First-principles data

Calculations on electrons in the conduction band of cubic Sc₂ZnO₄ (Fd-3m) with HSE06 + spin-orbit coupling yield a S (300 K, doping 1e+18 cm⁻³) of -393 uV/K, a S (300 K, doping 1e+19 cm⁻³) of -204 uV/K and a S (300 K, doping 1e+20 cm⁻³) of -64 uV/K. With r2SCAN, we obtain for orthorhombic Nb₂MgO₄ (Pbcm) (remark: has imaginary modes) a total (electronic + ionic) dielectric constant of 13. With r2SCAN, we obtain for Hg3AsS4Br (P63mc) a √⟨u²⟩ per Cartesian component for Hg at 0 K of 0.047 angstrom, a √⟨u²⟩ per Cartesian component for As at 0 K of 0.047 angstrom, a √⟨u²⟩ per Cartesian component for S at 0 K of 0.055 angstrom and a √⟨u²⟩ per Cartesian component for Br at 0 K of 0.056 angstrom. Calculations on triclinic CuRu₂P₄O₁₄ (P-1) with r2SCAN yield a ΔEf of -1.8 eV per atom. Calculations on monoclinic Sb₂AsSe₂ (C2/m) with r²SCAN+rVV10 yield a mean on-site force constant Φii of Sb of 104 N/m, a mean on-site force constant Φii of As of 128 N/m and a mean on-site force constant Φii of Se of 90 N/m. Calculations on tetragonal In₃Hg₂Ag₃Te₈ (P-4) with r²SCAN + spin-orbit coupling (remark: The undoped crystal's own electrons and holes change the coefficient by 10 μV/K or more up to 10¹⁸ per cm³ at 300 K, up to 10¹⁹ at 600 K and up to 10¹⁹ at 900 K, and the second set's often at heavier doping and lower temperature too. Those values, of which some even have their sign reversed, hang on the gap, and on giving electrons and holes the same relaxation time. r2SCAN usually makes a gap too narrow. HSE06 gives these bands a gap of 0.48 eV) yield a carrier concentration n = p in the undoped material at 300 K of 1.2e+17 cm⁻³, a carrier concentration n = p in the undoped material at 600 K of 1.2e+18 cm⁻³ and a carrier concentration n = p in the undoped material at 900 K of 4e+18 cm⁻³. Calculations on orthorhombic In₄PdSr (Cmcm) with r2SCAN yield a transition temperature Tc calculated with μ* set to 0.10 of 0.56 K and a transition temperature Tc calculated with μ* set to 0.16 of 0.10 K. Calculations on cubic SnIrV (F-43m) with r2SCAN (remark: signs depend on the cell's orientation) yield an electronic part of the linear electro-optic coefficient r41 of -1.15 pm/V.